First-principles data

We ran SG4 on Sc6Ir3RuTl2 (I4mm) and found that its volume per atom is 18 Å³ per atom.
We ran MACE-MPA-0 (machine-learned potential) on ordered Mg0.5Cd0.5O (I-42d) and found that its elastic stiffness constant C44 is 50.65 GPa, its VRH Poisson's ratio is 0.353, its longitudinal wave velocity of the polycrystalline aggregate is 5.341 km s⁻¹, its shear sound speed (polycrystalline) is 2.546 km s⁻¹ and its Debye temperature from elastic constants is 350.3 K.
When PbMo3 (Pm-3n) (on the lattice of Mo3Sn) is calculated with N12, the DOS near EF (about ±0.2 eV) is 0.633 states/eV per atom.
We ran GGA-PBEsol on Al2Zn2Ca (Fmmm) and found that its volume per atom is 19 Å³ per atom.
We ran r²SCAN on IrRh2Zn (I4/mmm) and found that its DOS near EF (about ±0.2 eV) is 0.662 states/eV per atom, its mean magnitude of the group velocity on the Fermi surface is 3.906 10⁵ m/s, its Drude ħω_p (rms average over x, y and z) is 4.831 eV, its bare in-plane plasma frequency ωp,ab is 5.197 eV, its c-axis unscreened plasma energy is 4.000 eV and its direction-averaged resistivity scaling figure of merit (ρ0λ) is 10.39 10⁻¹⁶ Ω m².
We ran SevenNet-l3i5 (machine-learned potential) on ZnMgCsBO3Br2 (R3) and found that its elastic stiffness constant C44 is 5.35 GPa, its VRH Poisson's ratio is 0.316, its longitudinal wave velocity of the polycrystalline aggregate is 3.580 km s⁻¹, its shear sound speed (polycrystalline) is 1.855 km s⁻¹ and its Debye temperature from elastic constants is 207.0 K.
We ran PET-OMAD-S (machine-learned potential) on CsSr2NaCl6 (R3) and found that its ΔEf is -2.3 eV per atom.
When SnHfScN (P6_3mc) is calculated with MACE-MPA-0 (machine-learned potential) (remark: without LO-TO splitting), the ω_max(Γ) is 407 cm^-1.
When Ti2NbSiC4 (P3m1) is calculated with HSE, the calculated bandgap is 0.0 eV.
When Al5P2As2Sb (R3m) is calculated with GGA-PBEsol, the bulk modulus B is 72 GPa.
When CaRb2Cl4 (I4/mmm) is calculated with GGA-PBEsol, the volume per atom is 33 Å³ per atom.
We ran r²SCAN on HgCa (Cmcm) (remark: doubtful: the k-mesh, or the interpolation on it, may be too coarse) and found that its lattice parameter a is 3.955 Å, its b is 11.84 Å and its cell parameter along the c axis is 4.814 Å.
We ran GGA-PBEsol on rhombohedral germanium(II) telluride (-1% uniaxial strain along [1-100]) and found that its min. optical phonon freq. at Γ (imag. as negative) is 75.08 cm^-1.
When B3N2As (I-4m2) (-3.6% uniaxial strain along [001]) is calculated with GFN1-xTB (tight binding), the volume per atom is 8 Å³ per atom.
When Cd2NaCsP2 (P-3m1) is calculated with r²SCAN, the calculated bandgap is 0.8 eV.
We ran HSE on Ti5TaAl2C4 (P3m1) and found that its calculated bandgap is 0.0 eV.
We ran revPBE0+SOC on ordered GaP0.5Sb0.5 (R3m) (-1.2% biaxial strain in the (0001) plane) and found that its calculated bandgap is 0.7 eV.
We ran GGA-PBEsol on ZnAl2GeO6 (R3) and found that its volume per atom is 9 Å³ per atom.
When Ga2Ru (Fddd) (+1% biaxial strain in the (100) plane) is calculated with r2SCAN-L, the volume per atom is 14 Å³ per atom.
We ran TM on ordered Sc0.5Al0.5N (Pmc2_1) (-0.75% uniaxial strain along [010]) and found that its strain energy is 0.154 meV atom⁻¹ and its axial stress under uniaxial loading (tensile positive) is -0.800 GPa.
We ran r²SCAN on GaZnCuIr (I-4m2) (remark: without LO-TO splitting) and found that its ω_max(Γ) is 210 cm^-1.
We ran r2SCAN+rVV10 on Ga2InRuMg2 (C2/m) and found that its DOS near EF (about ±0.4 eV) is 0.390 states/eV per atom.
We ran LDA on V5Pd (Cmmm) (at 4.5 GPa) and found that its DOS near EF (about ±0.2 eV) is 0.836 states/eV per atom.
We ran rVV10 on Sn4S2TeSe (Pm) and found that its electron band mass is 0.25 m0.
We ran HSE on Ni4Zn3Al (I4/mmm) (at 5 GPa) and found that its calculated bandgap is 0.0 eV.
When Al4AsP3 (Amm2) is calculated with GGA-PBEsol, the static εr is 11.
We ran r²SCAN on CuNiIr (P3m1) (on the lattice of CoNiCu) and found that its magnetic moment is 0.3 μ_B/atom.
When Cu2As (P4/nmm) is calculated with r2SCAN+rVV10, the DOS near EF (about ±0.2 eV) is 0.316 states/eV per atom.
We ran MN12-SX on ZrHfS2Se2 (Cm) (+3% uniaxial strain along [010]) and found that its calculated lowest direct bandgap is 1.674 eV.
When CdHgZn2S4 (P3m1) is calculated with GGA-PBEsol, the min. optical phonon freq. at Γ (imag. as negative) is 25.64 cm^-1.
When Zn3Ga3Te2SeI3 (P31m) (on the lattice of Hg3Ga3Te2SeI3) is calculated with r2SCAN+D3(BJ) (remark: without LO-TO splitting), the ω_max(Γ) is 280 cm^-1.
When GaB2N2As (P3m1) (on the lattice of GaB2N2P) is calculated with r2SCAN+rVV10, the average nearest-neighbour interatomic distance is 1.863 Å and the average As-site bond length (first coordination sphere) is 2.559 Å.